DFT results

Within HSE06, a Ga atom (bonded to 5 O at 1.87 to 2.10 Å; 1.1 Å into the amorphous InGaZnO4 from the interface) in a stack of amorphous Al2O3 on amorphous InGaZnO4 (remark: one small model of the interface) is found to have a ground-state IAO charge of Ga of 1.09 e. Within r2SCAN, a Zn atom (bonded to 3 O; to 4 O without the defect; 2.56 Å from the defect) at an O vacancy holding one H (charge +1; as H on metal; the missing O was bonded to 1 Ga and 3 Zn; nearest metals Ga at 1.7 Å, Zn at 2.0 Å, Zn at 2.3 Å, Zn at 2.6 Å and Ga at 3.8 Å) in underdense amorphous InGaZnO4 of density 4.75 g/cm³ (remark: such values missed their lab check; a learned potential made the glass) is found to have a C_Q (e²qQ/h) of ⁶⁷Zn of 58.0 MHz and an electric-field-gradient (EFG) asymmetry η of 0.43. Within r2SCAN on r2SCAN+rVV10 geometries, reacted acetic acid (inserted into a surface Si-Si bond) on Si(100)-(2×1):F with F–Si–Si–F dimers (surface coverage 0.85 nm⁻²) (remark: other products may be lower) is found to have a vacuum-level shift upon adsorption (vs. the adsorbate-free surface) of -0.91 eV. Within r2SCAN+rVV10, acetic acid adsorbed on α-cristobalite SiO2(101) with 2.4 OSiMe3 and 2.4 OH per nm² (molecular adsorption, coverage 0.61 nm⁻²) (remark: not checked against measurements; distant slab atoms move, so it may depend on the cell's size; one of several forms of this termination; at best metastable, as a reacted form is lower in r2SCAN+rVV10) is found to have an electronic adsorption energy ΔE_ads, exothermic negative of -0.83 eV. Within ωB97M-V/SMD//B3LYP-D4 with no outer waters, the aqueous equilibrium [Ru(H2O)6]³⁺ + P2O7⁴⁻ ⇌ [Ru(P2O7)(H2O)4]⁻ + 2 H2O (ligand, in any protonation state: pyrophosphate) (remark: this method missed its lab check; the method's mean absolute error on like measurements is 8.1 log units) is found to have a log10 of the association constant at 25 °C of 48.9 and a Δ_rG° at 25 °C of -279.0 kJ mol⁻¹. A vacancy of Mg in MgO (Fm-3m) (charge +2, spin 2, about D4h symmetry, nucleus: Mg with 6 O at 2.06 to 2.11 Å, 4.74 Å from the atom with the most spin, mean of 2 alike) was studied in HSE06 (remark: HSE06, which gave the structure, may spread the hole too far), where its e²qQ/h for ²⁵Mg equals -1.39 MHz, its EFG asymmetry (V_xx − V_yy)/V_zz equals 0.00, its atomic spin population (Voronoi partitioning) equals 0.002 electrons, its PAW-sphere s spin population of the atom equals -0.001 electrons and its d-orbital spin population in the atom's PAW sphere equals 0.001 electrons. A vanadium substitutional on silicon in α-Si3N4 (at the 6c position, 4 × N at ⟨d⟩ = 1.74 Å) was studied in r2SCAN, where its unpaired electron count at charge +1 equals 0.0, its unpaired electron count at charge 0 equals 1, its unpaired electron count at charge -1 equals 2, its unpaired electron count at charge -2 equals 3, its local magnetic moment on the V atom in charge state 0, within its PAW sphere equals 0.96 μ_B and its local magnetic moment on the V atom in charge state -1, within its PAW sphere equals 1.79 μ_B. Within HSE06, an oxygen interstitial in cubic GaAs (most stable configuration of each charge state) (remark: it may have changed its form; a charge isn't stable at this strain) is found to have an ε(0/-2) − E_VBM at +2% (001) biaxial strain, lowest-energy orientation of 1.169 eV and a Fermi level above E_V at which the stable charge state changes between 0 and -2, for the lowest-energy defect orientation at +1% strain under uniaxial stress along [110] of 1.260 eV. Within ωB97M-V/C-PCM//B3LYP-D4, the formation of H2 and GeH(OH)(SiH3)2 from H2O and GeH2(SiH3)2 in aqueous solution (pure water as a continuum only, non-dissociated solutes at 1 mol/L) (remark: checked against only a few measurements) is found to have a G(products) − G(reactants) at 25 °C of 8.3 kJ mol⁻¹. Within rev-vdW-DF2, Cl substitutional at the S site of freestanding single-layer GaS (remark: not checked against measurements) is found to have a charge-neutral formation energy with respect to Cl2 gas and α-sulfur of 1.06 eV. Within PBEsol ΔSCF on r2SCAN+rVV10 geometries, a Cl atom (bonded to Sn; Cl-Sn 2.34 Å; one of 2 alike) of intact adsorbed SnCl4 on a-Al2O3 (7.2 OH/nm²) (surface coverage 0.90 nm⁻²) (remark: not checked against measurements; one small patch, and a learned potential made the glass; the surface is metastable, as it has a lower form) is found to have a Cl 2p3/2 BE shift (reference: Cl attached to Sn in SnCl4 vapor) of -2.84 eV. A manganese interstitial in wurtzite AlN was studied in r2SCAN (remark: a lower state may be missing), where its local magnetic moment on the Mn atom in charge state -1, within its PAW sphere equals 1.82 μ_B. A bromine substitutional on nitrogen in wurtzite GaN (q = +2, n_def = 1 × 10²⁰ cm⁻³, no scattering by free carriers) was studied in HSE06 (partly with r2SCAN force constants) + T-matrix and Boltzmann transport (remark: the same calculation in r2SCAN missed its lab check on dopants that give free carriers; the defect's scattering is probably a little low), where its average phonon-defect relaxation rate 1/τ at 1 THz, force-constant change only equals 0.054 ns⁻¹, its average phonon-defect relaxation rate 1/τ at 1.5 THz, force-constant change only equals 0.31 ns⁻¹, its average phonon-defect relaxation rate 1/τ at 2 THz, force-constant change only equals 1.2 ns⁻¹, its average phonon-defect relaxation rate 1/τ at 3 THz, force-constant change only equals 49 ns⁻¹, its average phonon-defect relaxation rate 1/τ at 4 THz, force-constant change only equals 94 ns⁻¹ and its average phonon-defect relaxation rate 1/τ at 6 THz, force-constant change only equals 83 ns⁻¹. A hydroxyl's O at interstitial H (charge -1; with two electrons trapped on metals) in amorphous In-Ga-Zn oxide (In:Ga:Zn = 2:1:1) was studied in LAK on r2SCAN geometries (remark: such values missed their lab check; a learned potential made the glass; most sites may ionize in a larger cell; some sites aren't minima in HSE06; most sites include a lasting rearrangement of the glass; most sites are probably less stable than at charge +1), where its mean absolute ¹⁷O NQCC (C_Q) for the 4 sites with a first coordination shell of 1 In and 1 Ga equals 5.50 MHz, its size of the quadrupole coupling C_Q of ¹⁷O (mean over the 3 sites where it's bonded to 1 In, 1 Ga and 1 Zn) equals 6.04 MHz and its mean absolute ¹⁷O NQCC (C_Q) for the 3 sites with a first coordination shell of 1 In and 2 Zn equals 4.30 MHz. Within HSE06 ΔSCF on r2SCAN+rVV10 geometries, a surface Y atom (bonded to 5 O, and to 2 C of the adsorbate; 1.6 Å below the adsorbate-free surface's top heavy atom) beside the adsorbed product of the step OH* + aniline → NHPh* + H2O on bixbyite (Ia-3) Y2O3 with a hydroxylated (111) face carrying bridging OH at an areal density of 3.1 nm⁻² (surface coverage 0.52 nm⁻²) (remark: its lab check passed, but had no case like this; the product may have lower forms; less sure for a transition metal in a compound) is found to have a XPS chemical shift of Y 3d5/2 from the substrate component of 0.22 eV. Within r2SCAN+rVV10, polar orthorhombic (Pca2_1) Hf0.5Zr0.5O2, Al on 3.12% of cation sites, Ga on 3.12% of cation sites, compensating O vacancies on 1.56% of O sites (relaxed lattice parameters and positions (zero stress), one Hf15Zr15AlGaO63 SQS, no configurational averaging) is found to have a cell volume per cation of 33.28 Å3 and a mean polar displacement of the anions from their fluorite sites of 0.243 Å.